When O₂* ⟶ 2 O* on CoSi₂(111) with Si termination is calculated with optB88-vdW//rev-vdW-DF2 (remark: the same calculation in rev-vdW-DF2 missed its lab check; it probably has a faster way to split; no saddle, as the path falls straight to the products; a reactant or product has no intact minimum), the apparent barrier along the proposed path, referenced to the gas-phase reactant is -2.20 eV.
When [001](110) slip in tetragonal CuAl₂ (I4/mcm, No. 140) (interplanar spacing 1.35 Å at the slip plane) is calculated with LDA on r2SCAN geometries (remark: not checked against measurements), the unstable SFE with out-of-plane relaxation only is 766 mJ/m².
We ran r2SCAN on r2SCAN+rVV10 geometries on a C atom (bonded to 3 H and Si; one of 2 alike) of intact adsorbed SiMe2(NMe2)2 on clean amorphous InGaZnO₄ (adsorbed at an areal density of 0.86/nm²) (remark: one small patch, and a learned potential made the glass) and found that its Bader effective charge of carbon in the ground state is -0.77 e, its final-state Bader charge of C, including the core-hole charge is -1.46 e, its increase in the adsorbate's Bader electron population with the core hole (an overestimate of the charge transfer) is 0.13 and its range (max − min) of C 1s shifts over like atoms in the initial-state approximation is 0.16 eV.
We ran rev-vdW-DF2//r2SCAN+rVV10 on the reaction OH(surface) + 1/2 F2(g) → F(surface) + 1/2 O2(g) + 1/2 H2(g) on rearranged form of amorphous Al2O3 with OH, after replacing 0.9 OH per nm² by F (1.11 nm² cell) (remark: not checked against measurements; one patch of a glass that a learned potential made) and found that its mean reaction energy between zero coverage and this coverage is -0.84 eV.